Calculated properties

Within rev-vdW-DF2, the surface reaction CNH2_ads → CNH_ads + H_ads on single-crystal Mo(111) (remark: this method missed its lab check) is found to have an activation barrier from the adsorbed reactant of 0.90 eV.

Within optB88-vdW//rev-vdW-DF2, C2H6* → 2 CH3* on Si-terminated NbSi2(10-12) (remark: the same calculation in rev-vdW-DF2 missed its lab check) is found to have an activation barrier from the adsorbed reactant of 2.37 eV and an energy of the transition state relative to the gas-phase reactant of 2.08 eV.

Within RPBE//rev-vdW-DF2, the dissociation of adsorbed Ir(CH2CHCH2)3 into adsorbed Ir(CH2CHCH2)2(CH2CHCH) and H on CH2CHCH2-precovered Al/Ir-terminated IrAl(110) (2.8 CH2CHCH2/nm²) (cell cross-section 1.79 nm^2) (remark: the reactant is unbound in this method, so this means little) is found to have an activation barrier from the adsorbed reactant of 1.27 eV.

Within r²SCAN+rVV10//rev-vdW-DF2, the surface reaction CH3CH(CH3)O_ads → CH3C(CH3)O_ads + H_ads on single-crystal W(110) (remark: the same calculation in rev-vdW-DF2 missed its lab check) is found to have an activation barrier from the adsorbed reactant of 0.82 eV.

the decomposition of chemisorbed or physisorbed HfCl4 to surface-bound HfCl3 and Cl on Hf/N-terminated HfN(100) was studied in RPBE//rev-vdW-DF2 (remark: the program warned about an electronic state), where its activation barrier from the adsorbed reactant equals 1.16 eV and its energy of the transition state relative to the gas-phase reactant equals -1.41 eV.

Within RPBE//rev-vdW-DF2, O atom transfer from adsorbed WOF4 to the Si-terminated (112) surface of tetragonal WSi2, leaving WF4* (remark: a lower path, on which other bonds change too, may exist; only an estimate, as no saddle converged) is found to have an activation barrier from the adsorbed reactant of 1.94 eV and an energy of the transition state relative to the gas-phase reactant of 1.93 eV.

Within RPBE//rev-vdW-DF2, the reaction Ru(cyclo[C(CH2CH2)CHCHCHCH])(dmpd)* → Ru(dmpd)* + cyclo[C(CH2CH2)CHCHCHCH]* on Ru(10-11) (dmpd: 2,4-dimethylpentadienyl) is found to have an activation barrier from the adsorbed reactant of 0.29 eV.

the dissociation step *RhCl(CO)2 → *RhCl(CO) + *CO on the (211) facet of Rh was studied in rev-vdW-DF2 (remark: this method missed its lab check; it probably has a faster way to split), where its activation barrier from the adsorbed reactant equals 0.04 eV and its energy of the transition state relative to the gas-phase reactant equals -4.34 eV.